Task: estimate the TASK result for Mg-site As (As_Mg) in orthorhombic MgGeN2 [Pna21, #33] (12.5% As).
Answer: cell spin magnetic moment 1 Bohr magnetons and maximum local spin moment 0.373 Bohr magnetons

Q: What does hybrid DFT (HSE06) give for Co-site Ni (Ni_Co) in L12 CoPt3 (1 in 8) (remark: doubtful: the cells may be in different spin or electronic states, so their differences needn't come from the stated change)?
A: The cell spin magnetic moment is 23.96 Bohr magnetons.

Task: estimate the DFT (LDA) result for Te-site Bi (Bi_Te) (site 2 of 3) in Cd2Zn2SeTe3 [P3m1, #156] (1 in 12) (remark: doubtful: the moment doesn't fit the electron count, so bands are partly filled on this k-mesh).
Answer: cell spin magnetic moment 0.664 Bohr magnetons and maximum local spin moment 0.317 Bohr magnetons

Task: estimate the DFT (r2SCAN) result for a neutral missing Sn atom (v_Sn) (site 5 of 7) in Sn7Si9 [Cm, #8] (48-atom cell) (remark: doubtful: the moment doesn't fit the electron count, so bands are partly filled on this k-mesh).
Answer: cell spin magnetic moment 0.667 Bohr magnetons and maximum local spin moment 0.115 Bohr magnetons

Q: What does DFT (PBEsol) give for Ni-site In (In_Ni) in BaNiO2 [Cmcm, #63] (1 in 8)?
A: The cell spin magnetic moment is 1.001 Bohr magnetons and the maximum local spin moment is 0.363 Bohr magnetons.

Task: estimate the EV93 result for F-site S (S_F) (site 2 of 3) in FrY2F7 [Cmmm, #65] (1 in 21).
Answer: cell spin magnetic moment 1.006 Bohr magnetons

Q: What does DFT (r2SCAN) give for S-site P (P_S) (site 3 of 5) in a sheet of Mo3S5Te (1 in 15)?
A: The cell spin magnetic moment is 1 Bohr magnetons and the maximum local spin moment is 0.205 Bohr magnetons.

Q: What does PBEsol+D3(BJ) give for a neutral In vacancy (site 2 of 3) in In3Ga2Al2Sb7 [Cm] (42-atom cell) (remark: doubtful)?
A: The cell spin magnetic moment is 0.032 Bohr magnetons and the maximum local spin moment is 0.004 Bohr magnetons.

Q: What does TPSS give for a neutral missing N atom (v_N) (next to 3 In, 2 Sc and 1 Y) in YSc2In3N6 [Cm, #8] (24-atom cell) (remark: doubtful)?
A: The cell spin magnetic moment is 0.000 Bohr magnetons and the maximum local spin moment is 0.000 Bohr magnetons.

Q: What does DFT (PBEsol) give for Nb substituting for Sn in chalcopyrite ZnSnP2 [I-42d] (1 in 8)?
A: The cell spin magnetic moment is 0.941 Bohr magnetons and the maximum local spin moment is 0.501 Bohr magnetons.

Task: estimate the WC result for Co substituting for Zn in Cu2ZnGeTe4 [I-42m] (1 in 4) (remark: doubtful: the moment doesn't fit the electron count, so bands are partly filled on this k-mesh).
Answer: cell spin magnetic moment 2.46 Bohr magnetons and maximum local spin moment 1.887 Bohr magnetons

Task: estimate the EV93 result for Ga substituting for Si in Mg2SiO4 [Fddd] (1 in 4).
Answer: cell spin magnetic moment 0.999 Bohr magnetons and maximum local spin moment 0.115 Bohr magnetons

Task: estimate the mTASK result for Ga substituting for Hg (site 2 of 2) in MgCdHgS3 [P3m1] (1 in 6) (remark: doubtful: the moment doesn't fit the electron count, so bands are partly filled on this k-mesh).
Answer: cell spin magnetic moment 0.591 Bohr magnetons and maximum local spin moment 0.085 Bohr magnetons

Task: estimate the DFT (PBEsol) result for Ba2Pd4SbS7 [P1, #1] (far pair) (remark: doubtful).
Answer: cell spin magnetic moment 0.333 Bohr magnetons and maximum local spin moment 0.077 Bohr magnetons

Q: What does DFT (PBEsol) give for a neutral O self-interstitial (O_i) in VGa2O4 [Imma, #74] (28-atom cell)?
A: The cell spin magnetic moment is 0.001 Bohr magnetons.

Task: estimate the DFT (r2SCAN) result for Te-site Mn (Mn_Te) in TeO2 [P212121, #19] (1 in 8).
Answer: cell spin magnetic moment 3 Bohr magnetons and maximum local spin moment 2.669 Bohr magnetons

Q: What does DFT (PBEsol) give for a neutral missing Zr atom (v_Zr) in ZrTi2O6 [C2, #5] (36-atom cell)?
A: The cell spin magnetic moment is 2 Bohr magnetons and the maximum local spin moment is 0.391 Bohr magnetons.

Q: What does DFT (r2SCAN) give for Si-site As (As_Si) in orthorhombic ZnSiN2 (1 in 8)?
A: The cell spin magnetic moment is 1 Bohr magnetons and the maximum local spin moment is 0.246 Bohr magnetons.

Task: estimate the DFT (r2SCAN) result for Cd substituting for Ga in Sr3Ga3Si2SbO14 [P321] (11.1% Cd).
Answer: cell spin magnetic moment 1 Bohr magnetons and maximum local spin moment 0.218 Bohr magnetons

Task: estimate the DFT (PBEsol) result for F-site S (S_F) in SrY2F8 [P4/mmm, #123] (1 in 24).
Answer: cell spin magnetic moment 1 Bohr magnetons and maximum local spin moment 0.745 Bohr magnetons

Task: estimate the Hartree-Fock result for Ti substituting for Sc in Sc2CdSe4 [I41/amd] (1 in 8) (remark: doubtful).
Answer: cell spin magnetic moment 1 Bohr magnetons

Q: What does DFT (r2SCAN) give for a neutral O vacancy in K5CoSeO2 [P4/mmm] (36-atom cell)?
A: The cell spin magnetic moment is 8 Bohr magnetons and the maximum local spin moment is 1.838 Bohr magnetons.

Q: What does DFT (PBEsol) give for Co substituting for Mo in scheelite-type SrMoO4 [I41/a] (12.5% Co)?
A: The cell spin magnetic moment is 1 Bohr magnetons and the maximum local spin moment is 0.495 Bohr magnetons.

Task: estimate the r2SCAN+rVV10 result for Mn-site Fe (Fe_Mn) in TiMnRhSn [F-43m, #216] (1 in 8) (remark: doubtful: the moment doesn't fit the electron count, so bands are partly filled on this k-mesh).
Answer: cell spin magnetic moment 23.15 Bohr magnetons and maximum local spin moment 3.804 Bohr magnetons